| Compound | Symmetry | System | Theory | Remark | Result |
|---|---|---|---|---|---|
| Ni-Al compound NiAl5 | C2/m, #12 | (001) plane strained biaxially by +4.5%, remaining dimensions unchanged | DFT (PBEsol) | - | N(E) within ~0.2 eV of EF 0.417 states/eV per atom; mean biaxial stress (tension positive) 8.349 GPa |
| Rb-Y-Al compound RbYAl8 | C2/m, #12 | using the KYAl8 cell parameters | DFT-LDA | - | N(E) within ~0.2 eV of EF 0.279 states/eV per atom |
| Zn4CI4 | I4/mmm, #139 | - | DFT (r2SCAN) | doubtful | N(E) within ~0.2 eV of EF 0.252 states/eV per atom |
| γ-Ni3Mo | - | using the NbNi3 cell parameters | DFT (PBEsol) | - | N(E) within ~0.2 eV of EF 0.843 states/eV per atom |
| Pt3Cd3Ga2 | Pmm2 | - | DFT (PBE) | - | N(E) within ~0.2 eV of EF 0.322 states/eV per atom |
| Ni3Au3InSn | Pmm2 | - | AM05 | - | N(E) within ~0.2 eV of EF 0.863 states/eV per atom; electron spin polarization in an energy window around EF -24.45 %; largest single-site spin moment (m_max) 0.335 μ_B |
| rhenium carbide (Re3C) | Cmcm, #63 | 6 GPa | r2SCAN+rVV10 | - | N(E) within ~0.2 eV of EF 0.257 states/eV per atom |
| NiPtGeSi | Pm, #6 | 2.5 GPa | DFT-LDA | - | N(E) within ~0.2 eV of EF 0.258 states/eV per atom |